Simulation summary

## [BaCl(OH)(H2O)7] (solvent: water), distorted tricapped trigonal prismatic, singlet
B3LYP-D4/C-PCM with no outer waters results
Ba–Cl bond distance: 3.200 Å
minimum Ba–O(H2O) bond distance: 2.783 Å
longest Ba–OH2 bond length: 2.899 Å
bond length R(Ba–OH): 3.308 Å